Simulation summary

Q: What does HSE06 hybrid DFT give for Zn4CuCaBaGe3 (space group P-4m2, No. 115)?
A: The density of states within about 0.4 eV of the Fermi energy is 0.270 states/eV per atom.

Task: estimate the WC result for Si8Ge3C3Sn2 (space group Pm, No. 6) (at 4.5 GPa).
Answer: density of states within about 0.4 eV of the Fermi energy 0.133 states/eV per atom

Task: estimate the mBEEF result for Ti6ZrHfN8 (space group Fmmm, No. 69).
Answer: density of states within about 0.4 eV of the Fermi energy 0.399 states/eV per atom

Task: estimate the r2SCAN meta-GGA result for ordered Hf0.75Zr0.25Ru (space group Fmmm, No. 69).
Answer: density of states within about 0.4 eV of the Fermi energy 0.252 states/eV per atom and energy relative to the ordered Pmmm structure 0.146 meV/atom

Task: estimate the vdW-DF3-opt1 result for CuCo4Se8 (space group F-43m, No. 216) (+2.4% uniaxial strain along [001], other dimensions held).
Answer: density of states within about 0.4 eV of the Fermi energy 0.564 states/eV per atom, strain energy per atom 2.560 meV/atom and applied uniaxial stress (σ > 0 for tension) 2.303 GPa

Task: estimate the r2SCAN+SOC result for Zn2RuZr3 (space group I4/mmm, No. 139) (I4/mmm order with 56% unlike pairs).
Answer: density of states within about 0.4 eV of the Fermi energy 0.488 states/eV per atom

Task: estimate the SCAN+rVV10 result for Sr8AuN4 (space group R-3m).
Answer: density of states within about 0.4 eV of the Fermi energy 0.243 states/eV per atom

Q: What does r2SCAN+rVV10 give for ZrNb4STe9 (space group Cm, No. 8)?
A: The density of states within about 0.4 eV of the Fermi energy is 0.397 states/eV per atom.

Q: What does HSE06 hybrid DFT give for monoclinic vanadium ditelluride?
A: The density of states within about 0.4 eV of the Fermi energy is 0.254 states/eV per atom.

Task: estimate the DFT (PBEsol) result for SiSeS (space group P4/mbm, No. 127).
Answer: density of states within about 0.4 eV of the Fermi energy 0.248 states/eV per atom

Q: What does DFT (PBEsol) give for Sn6AuAg2Ni3Pd3 (space group R3, No. 146)?
A: The density of states within about 0.4 eV of the Fermi energy is 0.357 states/eV per atom.

Q: What does r2SCAN meta-GGA give for Zr3As4 (space group I-43d)?
A: The density of states within about 0.4 eV of the Fermi energy is 0.210 states/eV per atom.

Q: What does r2SCAN+SOC give for In3Pu (space group P4/mmm, No. 123) (remark: not the ground state)?
A: The density of states within about 0.4 eV of the Fermi energy is 0.948 states/eV per atom, the largest single-site spin moment (m_max) is 5.061 μB and the magnitude of the largest atomic orbital magnetic moment is 1.782 μB.

Task: estimate the r2SCAN+D3(BJ) result for niobium ditelluride (NbTe2) (space group P-6m2, No. 187) (-2% uniaxial strain along [1-100]).
Answer: density of states within about 0.4 eV of the Fermi energy 0.745 states/eV per atom, strain energy per atom 2.893 meV/atom and applied uniaxial stress (σ > 0 for tension) -1.889 GPa

Task: estimate the OFR2 result for Al7P3AsSb3 (space group Imm2, No. 44).
Answer: density of states within about 0.4 eV of the Fermi energy 0.344 states/eV per atom

Task: estimate the DFT (PBEsol) result for CoNb15 (space group Cmmm, No. 65) (+1.6% uniaxial strain along [010], other dimensions held).
Answer: density of states within about 0.4 eV of the Fermi energy 1.178 states/eV per atom, strain energy per atom 3.250 meV/atom and applied uniaxial stress (σ > 0 for tension) 3.654 GPa

Q: What does DFT-LDA give for Zn2AgMgSe4 (space group P1, No. 1)?
A: The density of states within about 0.4 eV of the Fermi energy is 0.411 states/eV per atom.

Task: estimate the HSE06 hybrid DFT result for Y2LaCaTe4 (space group Imma, No. 74) (Imma order with 62% unlike pairs).
Answer: density of states within about 0.4 eV of the Fermi energy 0.453 states/eV per atom

Task: estimate the BEEF-vdW result for CeIr3 (space group R-3m) (+1.6% uniaxial strain along [11-20], other dimensions held).
Answer: density of states within about 0.4 eV of the Fermi energy 2.001 states/eV per atom, strain energy per atom 4.215 meV/atom and applied uniaxial stress (σ > 0 for tension) 4.689 GPa

Q: What does DFT (PBEsol) give for Pt12CuMnTa2 (space group I4/mmm, No. 139) (+1% biaxial strain in the (001) plane)?
A: The density of states within about 0.4 eV of the Fermi energy is 0.622 states/eV per atom, the spin polarisation in the vicinity of the Fermi level is 10.77 %, the largest single-site spin moment (m_max) is 3.872 μB, the strain energy per atom is 2.837 meV/atom and the avg. in-plane stress (+ = tension) is 2.978 GPa.

Task: estimate the r2SCAN meta-GGA result for InAlGa2Cu4Pd4Zr4 (space group I-42m, No. 121).
Answer: density of states within about 0.4 eV of the Fermi energy 0.391 states/eV per atom

Task: estimate the r2SCAN meta-GGA result for PbCdAs2 (space group Ama2, No. 40) (on the lattice of CdSnAs2).
Answer: density of states within about 0.4 eV of the Fermi energy 0.147 states/eV per atom

Task: estimate the HSE06 hybrid DFT result for hP12-tungsten diboride (space group P6_3/mmc, No. 194).
Answer: density of states within about 0.4 eV of the Fermi energy 0.224 states/eV per atom, shear modulus (VRH average) 249.9 GPa, Young's modulus E in the Hill approximation 605.0 GPa, C11 643.8 GPa, C12 154.4 GPa and C13 195.6 GPa

Task: estimate the DFT (PBEsol) result for GaSb5 (space group C2/c, No. 15) (at 6 GPa).
Answer: density of states within about 0.4 eV of the Fermi energy 0.484 states/eV per atom

Q: What does HSE06 hybrid DFT give for ordered Ag4Al1.5Ga1.5 (space group Pm, No. 6) (Pm order with 67% unlike pairs)?
A: The density of states within about 0.4 eV of the Fermi energy is 0.245 states/eV per atom.

Task: estimate the DFT (PBEsol) result for BiSnCu8Ba4As6 (space group I-42m, No. 121).
Answer: density of states within about 0.4 eV of the Fermi energy 0.339 states/eV per atom

Q: What does DFT (PBEsol) give for CoPd2 (space group Cmcm) (spins 90° spiral)?
A: The density of states within about 0.4 eV of the Fermi energy is 1.589 states/eV per atom, the largest single-site spin moment (m_max) is 1.954 μB and the E − E(parallel-spin start) is 190.0 meV per Co atom.

Task: estimate the SG4 result for Ba2CaCu2Tl2O8 (space group I4/mmm) (at 4 GPa).
Answer: density of states within about 0.4 eV of the Fermi energy 0.153 states/eV per atom

Task: estimate the DFT-LDA result for Sn4Si3 (space group R3m) (+2% biaxial strain in the (0001) plane).
Answer: density of states within about 0.4 eV of the Fermi energy 0.089 states/eV per atom

Q: What does DFT (PBEsol) give for ordered Zr0.5Ti2.5S4 (space group Cmmm, No. 65) (+3% uniaxial strain along [001])?
A: The density of states within about 0.4 eV of the Fermi energy is 0.690 states/eV per atom and the applied uniaxial stress (σ > 0 for tension) is 4.349 GPa.

Q: What does r2SCAN meta-GGA give for Mn3Fe6Co2Ni4 (space group P-1)?
A: The density of states within about 0.4 eV of the Fermi energy is 0.790 states/eV per atom, the spin polarisation in the vicinity of the Fermi level is -55.49 % and the largest single-site spin moment (m_max) is 3.401 μB.

Q: What does rev-vdW-DF2 give for Sn2W2S5Se3 (space group P3m1, No. 156)?
A: The density of states within about 0.4 eV of the Fermi energy is 0.317 states/eV per atom.